Calculated properties

1. monoclinic Pt2VSe6 (C2/m, No. 12), two-dimensional (2D) nanosheet, layer count 2: PBE+D3(BJ) electron affinity 4.78 eV
2. trigonal CuNaCl2 (P3m1, No. 156), (11-20) face, film 6.1 angstroms in thickness: DFT (PBE) electron affinity 2.61 eV